Calculated properties

compound, case, theory, remark, result
(2×1)-reconstructed Si(100) carrying one H on every dimer atom, "etch step Cl2(g) → Cl (on a further Si) + Cl (on the site's own Si and its neighbour Si), with the surface's Si-Si parted (the first reaction of Cl2 near the Si-H end group's bond of (*Si)2(*SiH)SiH), lateral cell area of 1.18 nm²", HSE06-D3(BJ)//r2SCAN+rVV10, r2SCAN+rVV10 missed its lab check on barriers; another bond may react more easily, reaction barrier with respect to the adsorbed reactant 0.56 eV; TS energy relative to separated reactants 0.27 eV; activation energy of the reverse reaction 1.84 eV; highest overall barrier between any state and a later state on the energy profile 0.56 eV
OH-terminated amorphous SiO2 (4.1 OH nm⁻²), "etch step (*O)3SiF + H2(g) → (*O)2SiHF + *OH (H2 breaking the Si-O back bond), reacting Si: initial d(Si-F) = 1.58 Å, d(Si-O) = 1.60, 1.61, 1.63 Å, 1.63 Å bond broken, 1.45 nm² supercell", rev-vdW-DF2//r2SCAN+rVV10, "r2SCAN+rVV10 missed its lab check on barriers; one patch of a glass that a learned potential made; one site of one small amorphous model; the reference surface relaxed to a lower form; the surface is metastable, as it has a lower form", reaction barrier measured from the adsorbed initial state 2.30 eV; barrier height relative to the separated reactants 2.23 eV; reverse barrier height 2.13 eV